r²SCAN+rVV10 run on Ge(100)-(2×1), with one SH and one H on each dimer, and every SH on the same side of the row, reaction S-H* + WF6 → S-WF5* + HF (first ligand exchange), 1.28 nm² cell finished: transition-state interatomic distance of the H–F bond made in the reaction = 1.19 Å, transition-state interatomic distance of the W–S bond made in the reaction = 2.55 Å, d(S–H) at the TS (bond cleaved) = 1.59 Å, d(W–F) at the TS (bond cleaved) = 2.13 Å, lower bound on ν‡ (imaginary mode, absolute value) = 690 cm^-1
r²SCAN+rVV10 run on hydroxylated hexagonal La₂O₃(0001) with a surface OH concentration of 10.0 × 10¹⁴ cm⁻², reaction O-H* + WF6 → O-WF5* + HF (first ligand exchange), periodic surface cell, 1.20 nm² (remark: other bonds change too) finished: transition-state interatomic distance of the H–F bond made in the reaction = 1.18 Å, transition-state interatomic distance of the W–O bond made in the reaction = 1.94 Å, d(O–H) at the TS (bond cleaved) = 1.16 Å, d(W–F) at the TS (bond cleaved) = 2.34 Å, lower bound on ν‡ (imaginary mode, absolute value) = 542 cm^-1